Simulation summary

crystal, space group, system, theory, remark, work function φ [eV], observed
MnFe2Ni2, R-3m, "(0001) surface, 12.0 Å film", r²SCAN+rVV10, -, 4.60, -
Fe5GaAl4, P4/mmm, "(110) surface, 8.1 Å film", PBEsol, -, 4.63, -
tetragonal ZrTiN2, "I4_1/amd, tetragonal", "(001) face, 6.6 Å film", LDA, -, 2.91, -
tetragonal V5W4Cr, "P4/mmm, tetragonal", "(110) face, 8.5 Å film", HSE12s, -, 4.93, -
rhombohedral Zr2AlC, "R-3m, rhombohedral", "(11-20) face, 9.9 Å film", LDA, -, 3.32, -
Fe2PtNi, I4/mmm, "(100) surface, 5.5 Å film", r²SCAN, -, 4.74, -
tetragonal CaY4Rh5, "P4/mmm, tetragonal", "(110) face, 9.6 Å film", r²SCAN, -, 3.53, -
monoclinic ZrTaW2C4, "P2_1/m, monoclinic", "(010) face, 7.8 Å film", r²SCAN, -, 3.96, -
cubic NbW, "Fd-3m, cubic", "(111) face, 18.5 Å film", PBEsol, -, 3.70, -
NbSiSb, P4/nmm, "(100) surface, 7.3 Å film", LDA, -, 4.58, -
monoclinic CoCu4Al5, "C2/m, monoclinic", "(100) face, 20.0 Å film", PBEsol, -, 4.21, -
cubic MgPd2Cu, "Fm-3m, cubic", "(110) face, 8.6 Å film", r²SCAN+SOC, doubtful, 4.36, -
tetragonal BaMnPF, "P4/nmm, tetragonal", "(100) face, 3.9 Å film", LDA, -, 3.17, -
orthorhombic Mo2C, "Pnnm, orthorhombic", "(010) face, 10.4 Å film", r²SCAN, -, 3.74, Mo2C (phase not stated): work function 4.74 eV
tetragonal La2Ni2In, "P4/mbm, tetragonal", "(100) face, 7.5 Å film", PBEsol, -, 2.67, -
BaVS3, -, "(110) surface slab, about 11 Å thick", PBEsol, -, 3.44, -
tetragonal CeSi2, "I4_1/amd, tetragonal", "(110) face, 10.0 Å film", PBEsol, -, 3.68, -
tetragonal BaRuRhP2, "I-4m2, tetragonal", "(100) face, 4.0 Å film", PBEsol, -, 4.37, -
orthorhombic In2GaTe2Se, "Imm2, orthorhombic", "(100) face, 4.2 Å film", HSE06, -, 4.91, -
monoclinic NaMn3O6, "C2/m, monoclinic", "(100) face, 9.4 Å film", r²SCAN, -, 5.93, -
tetragonal Pd5AgZn4, "P4/mmm, tetragonal", "(110) face, 8.2 Å film", r²SCAN, -, 4.54, -
Sr3Rh4Zn2, -, "(001) film, about 8 Å thick (on the ordered crystal's own axes), with Ir for the outermost Rh", PBEsol, -, 3.02, -
hexagonal Na2TaVSe4, "P-6m2, hexagonal", "(11-20) face, 5.2 Å film", r²SCAN, -, 4.12, -
SnTe5, -, "(100) surface slab, about 11 Å thick", HSEsol+SOC, -, 5.19, -
orthorhombic GaAl3BAs5, "Imm2, orthorhombic", "(100) face, 5.8 Å film", PBEsol, doubtful, 5.09, -
tetragonal HfPt8, "I4/mmm, tetragonal", "(100) face, 4.2 Å film", HSE06, -, 5.25, -
tetragonal La3Ti2N6, "I4/mmm, tetragonal", "(101) face, 7.7 Å film", r²SCAN+SOC, -, 4.07, -
Hf2Si, -, "(10-10) film, about 12 Å thick", HSE06, -, 3.89, -
HfZr3N2, Amm2, "(010) surface, 11.4 Å film", PBEsol, -, 3.36, -
TiNiSnS3, -, "As_Sn center in a sheet, 1 in 6", HSE06, doubtful, 4.64, -
tetragonal Sc4ZrNi5, "P4/mmm, tetragonal", "(110) face, 6.6 Å film", HSE06, -, 3.53, -
tetragonal RuCuAl3, "I4mm, tetragonal", "(110) face, 6.6 Å film", r²SCAN+rVV10, -, 4.65, -